Calculated properties

With optB88-vdW, we obtain for SnPbSSe (R3m) an enthalpy of formation of -0.6 eV per atom.
Calculations on ZrHfCN (P3m1) (SL with (m, n) = (3, 3)) with DFT (PBE) yield an enthalpy of formation of -1.2 eV per atom.
With DFT (PBEsol), we obtain for Cd2ZnHgS2Se2 (Pm) (2 + 2 superlattice) (remark: doubtful: it includes the strain energy of another functional's geometry) an enthalpy of formation of -0.5 eV per atom.
Calculations on NbZrN2 (P4/mmm) with WC (remark: doubtful: it includes the strain energy of another functional's geometry) yield an enthalpy of formation of -1.8 eV per atom.
With PET-OMAD-S (machine-learned potential), we obtain for Al2YN3 (P-3m1) an enthalpy of formation of -1.3 eV per atom.
Calculations on HfNbC2 (P-6m2) with DFT (PBEsol) (remark: doubtful: it includes the strain energy of another functional's geometry) yield an enthalpy of formation of -0.6 eV per atom.
With DFT (PBE), we obtain for Nb4CN2 (I-4m2) (remark: doubtful: it includes the strain energy of another functional's geometry) an enthalpy of formation of -0.9 eV per atom.
With MACE-MPA-0 (machine-learned potential), we obtain for Re4Nb2TiTa (P2/m) (SL with (m, n) = (1, 1)) an enthalpy of formation of -0.2 eV per atom.
Calculations on SnSiO4 (F-43m) with SevenNet-l3i5 (machine-learned potential) yield an enthalpy of formation of -2.0 eV per atom.
With SCAN, we obtain for K2SeBr3Cl3 (R3m) (SL with (m, n) = (1, 1)) (remark: doubtful: it includes the strain energy of another functional's geometry) an enthalpy of formation of -1.2 eV per atom.
With DFT (r2SCAN), we obtain for rhombohedral FeBiO3 (remark: not the ground state; doubtful: it includes the strain energy of another functional's geometry) an enthalpy of formation of -1.4 eV per atom.
With DFT (PBEsol), we obtain for NiCoFe (I4mm) an enthalpy of formation of 0.0 eV per atom.